Calculated properties

According to BLYP, Mo6RhCu in Pm-3 has a density of electronic states g(E) within roughly 0.2 eV on either side of the Fermi level of 1.060 states/eV per atom.
At the HSE level, Au1 In1 Ti1 Zn1 in No. 216 shows a density of electronic states g(E) within roughly 0.2 eV on either side of the Fermi level of 0.520 states/eV per atom and a ⟨vF⟩ of 4.038 10⁵ m/s.
According to GAM, SiTe2F5 in C2/m has a density of electronic states g(E) within roughly 0.2 eV on either side of the Fermi level of 0.218 states/eV per atom.
According to GGA-PBEsol, P2 Rh2 Sr1 in No. 139 (on the lattice of BaRh2P2) has a density of electronic states g(E) within roughly 0.2 eV on either side of the Fermi level of 0.576 states/eV per atom.